First-principles data

HSE gives AuAg5 (1 1 0) in P4/mmm (t_film = 4.1 Å) a calculated band gap of 0.00 eV.

HSE predicts that Si substituting for Ga in Sc5Ga2Te in Fmmm (1 in 8) has a density of states within about 0.4 eV of the Fermi level of 0.766 states/eV per atom.

PBEsol+D3 gives Na2TeI6 in R-3 a formation energy of -1.10 eV/atom.

LDA gives a neutral selenium vacancy defect (next to 2 Ca and 4 La) in Ca4LaSe5 in I4/mmm (30 atoms per supercell) a density of states within about 0.4 eV of the Fermi level of 0.255 states/eV per atom.